Computed values

According to DFT-r2SCAN, the BaZn11(310) surface (space group I41/amd) has a surface energy of 0.99 J/m².
According to DFT-r2SCAN, Gd(CN2)F (space group Cmcm) has a calculated density of 5.95 g/cm³, a signed distance to the hull of all other phases (positive above) of 10 meV per atom and a cohesive energy of 6.24 eV atom⁻¹.
At the DFT-r2SCAN level, La2Pd4Al3 (space group C2/m) shows a volume per atom of 22.2 Å³ per atom.
According to DFT-r2SCAN, the Ti2Be2Ga(111) surface (space group Cmmm) has a surface energy of 2.22 J/m².
According to r2SCAN+rVV10, the Y3SnN2(10-12) surface (space group P63/mmc) has a surface energy of 1.48 J/m².
At the DFT-r2SCAN level, Y2Be2FeSi2O10 (space group P21/c) (remark: the magnetic order is undecided) shows a maximum local magnetic moment of 3.34 Bohr magnetons, a magnetisation μ0M of 0.26 T and an energy change from FM to the most stable non-FM ordering of -1 meV per magnetic atom.
At the DFT-r2SCAN level, K4Zr5O12 (space group P-3m1) shows a calculated density of 4.34 g/cm³, a signed distance to the hull of all other phases (positive above) of -27 meV per atom and a cohesive energy of 6.32 eV atom⁻¹.
According to r2SCANh, Mg8Cd8O15S (space group P1) has a computed SOC-corrected band gap of 2.63 eV, a calculated density of 6.13 g/cm³ and a signed distance to the hull of all other phases (positive above) of 133 meV per atom.
According to r2SCAN+rVV10, NdDy (space group R3m) has a volume per atom of 33.3 Å³ per atom.
According to DFT-r2SCAN, ThCo2Ni3 (space group Cmmm) has a maximum local magnetic moment of 1.68 Bohr magnetons, a magnetisation μ0M of 0.48 T, a magnitude of the spin polarisation P at the Fermi energy of 59 % and an energy change from FM to the most stable non-FM ordering of 19 meV per magnetic atom.
At the DFT-r2SCAN level, Y6GaSi2 (space group Immm) shows a rigidity modulus of 40 GPa and an E of 99 GPa.
According to a fit to the RPA's screening (on r2SCAN's bands), Ga2GeO5 (space group Pnnm) has a range-separation parameter μ of 1.38 Å⁻¹.
According to the study of a defect (r2SCAN+rVV10, against HSE06's band edges, with one trapped carrier's self-interaction removed), the Ag(Mg) defect in Mg4Se3S (space group R3m) has a defect formation energy for a midgap Fermi level, minimized over the allowed atomic chemical potentials of 0.55 eV.
At the DFT-r2SCAN level, Zn5TeSe4 (space group I-4m2) shows a hydrogenic donor binding energy of 18.4 meV, an aB* of a hydrogen-like donor of 39.9 angstrom and an ε_static (point-charge screening) of 9.8.
According to r2SCAN+rVV10, AsO2 (space group Pnma) (remark: without LO-TO splitting) has a highest phonon wavenumber at q = 0 (without LO–TO splitting) of 934 cm-1.
According to DFT-r2SCAN, Bi2CdTiO6 (space group R3) has a bulk modulus B of 91 GPa.